When L12 trititanium aluminide is calculated with MACE-MPA-0 (machine-learned potential), the mixing energy relative to Al and Ti in the Fm-3m structure is -306.0 meV atom⁻¹.